Calculated properties

formula, symmetry, case, theory, remark, result
TaAs2, C2/m, "Ta_As^0 (5-fold site), 36-atom supercell, As-rich conditions", PBEsol, -, ΔEf 4.7 eV
Mg2AgAlS4, I-42m, "Zn_Mg, 1 out of 10", r2SCAN, -, "lattice parameter along the a axis 5.702 angstrom; unit-cell edge length c 10.73 angstrom; ⟨dNN⟩ (dopant site, 4-fold coordination) 2.356 angstrom; volume change per atom -0.746 %"
ScCuIn, P63/mmc, -, HSE06, -, average DOS within approximately ±0.4 eV of the Fermi level 0.518 states/eV per atom
Mg14YSn, P-6m2, "V_Mg^0 (next to 10 Mg and 2 Y), supercell of 32 atoms", r2SCAN, -, average DOS within approximately ±0.4 eV of the Fermi level 0.495 states/eV per atom
Cd3Zn2Te5, Cm, "(010) facet, slab thickness = 6.7 Å", r2SCAN, -, ionisation energy 5.5 eV
ScAgGa, P-6m2, "H_i^0, 36-atom simulation cell, with respect to the elemental phases", PET-OMAD-S (machine-learned potential), -, ΔEf 0.1 eV
Cu3InSe4, I-42m, "(100) surface, 11.2 Å film", HSE06, -, average DOS within approximately ±0.2 eV of the Fermi level 0.379 states/eV per atom
Rb2OsF6, Fm-3m, "(111) surface, 14.9 Å film", PBEsol, -, E_vac − EF 3.8 eV
In4Bi, C2/m, "(010) facet, slab thickness = 9.4 Å", PBEsol, -, E_vac − EF 4.0 eV
CsCaAt3, Cmcm, -, AM05, doubtful: it includes the strain energy of another functional's geometry, heat of formation -1.6 eV per atom
SrAl, R-3m, "(11-20) facet, slab thickness = 6.7 Å", LDA, doubtful: it includes the strain energy of another functional's geometry, surface energy per unit area 0.7 J/m²
ZrSSe, Pnma, "(010) facet, slab thickness = 7.7 Å", TASK, -, EA 4.2 eV